Zr$_{6}$MoCu (Pmmm)
functional: MACE-MPA-0 (machine-learned potential)
remark: without LO-TO splitting
highest-frequency Γ mode without LO–TO splitting: 146 cm⁻¹

BeTiIrAl (F-43m)
functional: LDA
G$_{Hill}$: 76.89 GPa
Young's modulus (Voigt–Reuss–Hill average): 204.5 GPa
stiffness matrix element C11: 241.2 GPa
stiffness matrix element C12: 180.0 GPa
stiffness matrix element C44: 139.9 GPa

AsNS$_{2}$F$_{6}$ (C2/m), at p = 4 GPa
functional: HSE06+D3
volume: 13.8 Å^3/atom

CsInSe (P4/nmm)
functional: SevenNet-0 (machine-learned potential)
remark: without LO-TO splitting
highest-frequency Γ mode without LO–TO splitting: 121 cm⁻¹

Ti$_{4}$CoAu$_{8}$Al$_{3}$ (P4/mmm), at p = 8 GPa
functional: LDA
magnetization M: 0.08 Bohr magnetons per atom

InGeSb (R3m)
functional: PBEsol
volume: 26.0 Å^3/atom

BaSrBi$_{4}$O$_{12}$ (C2/m), -0.8% biaxial strain parallel to (001)
functional: mBJ
electron effective mass m*: 0.64 mₑ

InMnI$_{3}$ (C2/m)
functional: TM
remark: doubtful: it includes the strain energy of another functional's geometry
formation energy from the elements: -0.57 eV per atom

NaTiHfTe$_{4}$ (Cm)
functional: r²SCAN
mass density: 5.786 g/cm3
mean nearest-neighbour (NN) spacing: 2.882 angstrom
cell parameter a: 16.07 angstrom
b-axis lattice constant: 3.987 angstrom
c: 6.857 angstrom
β (conventional cell): 96.99 deg

Ca2FePbO6 (I4/m), on the lattice of Sr2FePbO6
functional: r²SCAN
magnetization M: 0.40 Bohr magnetons per atom

α-GeSe (Pnma), +1.5% uniaxial strain along [010]
functional: TM
electron effective mass m*: 0.26 mₑ

ScAuAl (P-62c), -0.8% biaxial strain parallel to (10-10)
functional: PBEsol
electronic density of states near the Fermi level (within about 0.4 eV): 0.440 states/eV per atom
average of the two in-plane principal stresses (tension taken as positive): -1.486 GPa

CaCuAs (P-6m2)
functional: PBEsol
electronic density of states near the Fermi level (within about 0.2 eV): 0.282 states/eV per atom
Fermi velocity averaged over the Fermi surface: 4.225 10⁵ m/s
G$_{Hill}$: 42.89 GPa
Young's modulus (Voigt–Reuss–Hill average): 107.5 GPa
stiffness matrix element C11: 169.8 GPa
stiffness matrix element C12: 66.59 GPa

Mg$_{2}$ZnGeO$_{4}$ (C2/m)
functional: PBEsol
harmonic average of the effective mass of holes over crystal directions: 1.578 mₑ
G$_{Hill}$: 69.87 GPa
Young's modulus (Voigt–Reuss–Hill average): 181.7 GPa
median photon energy of the optical transitions: 6.219 eV
ν$_{H}$: 0.300

AlBN$_{2}$ (P2$_{1}$/m)
functional: r2SCAN+D3(BJ)
cell parameter a: 4.271 angstrom
b-axis lattice constant: 2.455 angstrom
c: 8.506 angstrom
mass density: 2.473 g/cm3
mean nearest-neighbour (NN) spacing: 1.578 angstrom
β (conventional cell): 97.81 deg

AgIn$_{4}$ (I4$_{1}$/a)
functional: PET-OMat-S (machine-learned potential)
formation energy from the elements: 0.01 eV per atom

Na$_{5}$AuAs$_{2}$ (R-3m)
functional: PBEsol
stiffness matrix element C13: 9.10 GPa
stiffness matrix element C33: 70.19 GPa
stiffness matrix element C44: 5.51 GPa
ν$_{H}$: 0.334
polycrystalline longitudinal sound velocity: 3.228 km/s
transverse elastic wave velocity in the polycrystal: 1.611 km/s

Pt$_{3}$PdSe$_{8}$ (R-3m), applied [11-20]–[0001] shear of +5.4%
functional: vdW-DF-cx
electronic density of states near the Fermi level (within about 0.4 eV): 0.171 states/eV per atom

SrIn2SnO6 (R-3), -0.5% biaxial strain in the (0001) plane
functional: HSE06
volume: 15.5 Å^3/atom

Zr$_{3}$NiO (Cmcm), +1% [100] uniaxial strain
functional: PBEsol+DMFT
largest persistent d-electron local moment in the paramagnet: 0.058 μ_B
max. instantaneous d moment: 1.059 μ_B
mass enhancement m*/m: 1.056

Au$_{6}$Si (R-3m)
functional: SevenNet-l3i5 (machine-learned potential)
formation energy from the elements: 0.09 eV per atom

Nb$_{3}$W$_{2}$Mo$_{3}$ (Immm), -1% biaxial strain parallel to (001)
functional: r²SCAN
largest Nb–ligand distance in the first coordination shell: 3.204 angstrom
ε$_{⊥}$ (normal to the (001) plane): 0.892 %

InGeTe$_{3}$ (P-31m)
functional: evGW0@r2SCAN
theoretical E$_{gap}$: 1.01 eV

Al$_{4}$TaC$_{5}$ (I4/m)
functional: PET-OMat-S (machine-learned potential)
formation energy from the elements: 0.23 eV per atom